With PET-MAD-S 1.6+D3(BJ) (machine-learned potential), we obtain for LaClAt2 (R3m) a formation energy of -1.93 eV/atom.
With PET-OMAD-S (machine-learned potential), we obtain for In4GaP2As3 (Cm) a shear modulus (Hill average) of 28.25 GPa, a Young's modulus (Hill average) of 73.16 GPa, a Poisson's ratio (Hill average) of 0.295, a Vickers hardness (empirical estimate) of 4.266 GPa, a longitudinal speed of sound in a polycrystal of 4.307 km/s and a transverse speed of sound in a polycrystal of 2.323 km/s.
With MS0, we obtain for Sn2SeTe (Cm) (uniaxial [100] strain of -1%) a hole mass (harmonic mean over directions) of 0.137 m_e.
With MACE-MPA-0 (machine-learned potential), we obtain for Fe3Ni4 (R3) a volume of 11.4 Å³/atom.